We ran DFT-PBEsol on a single Al adatom on Mo(110) under 3% of biaxial compression (remark: the same calculation in r2SCAN+rVV10 missed its lab check on metal adatoms) and found that its adatom adsorption energy E_ads (gas-phase atom as zero, negative if bound) is -4.155 eV.

When Sb solute in ruthenium aluminide (RuAl) in Pm-3m (Δμ_i ≤ 0 and vacancy E_f ≥ 0 as the only bounds on the rich limits, no limits from other compounds) is calculated with PBEsol on r²SCAN geometries (remark: the same calculation in r2SCAN missed its lab check; this route is in doubt), the activation energy for Al-vacancy-mediated diffusion at equilibrium under Ru-rich conditions, referenced to the most stable site is 5.69 eV and the equilibrium activation energy for diffusion by the Al vacancy mechanism, relative to its most stable site (Al-rich limit) is 7.54 eV.

When Al on the Ta site at the (11-21) twin boundary in WC-type TaN (0.66 nm² per solute atom) is calculated with RPBE (remark: not checked against measurements), the Rice-Wang change in work of separation per solute atom, solute left in its as-cleaved position (negative if embrittling) is -1.78 eV.

When the reaction O-La(iPrCp)2* + O3 → O-La(iPrCp)(iPrCpO3)* (oxidant's insertion; following O-H* + La(iPrCp)3 → O-La(iPrCp)2* + iPrCpH; the grafted La is bonded to two O and two OH of the surface) on α-cristobalite SiO2(101) surface with a single-silanol density of 4.9 nm⁻² (1.63 nm² simulation cell) is calculated with transition-state theory on rev-vdW-DF2//r²SCAN+rVV10 (remark: not checked against measurements; a barrierless path may exist; a higher saddle may lie on the way; an electron probably moves on adsorption; one determinant describes ozone poorly; the reference surface relaxed to a lower form; the surface has already gained unpaired spins), the log10 of the rate constant in s⁻¹ from the adsorbed state at 100 °C is 1.1, the log10 of the rate constant in s⁻¹ from the adsorbed state at 200 °C is 3.4, the log10 of the rate constant in s⁻¹ from the adsorbed state at 300 °C is 4.8 and the log10 of the rate constant in s⁻¹ from the adsorbed state at 400 °C is 5.9.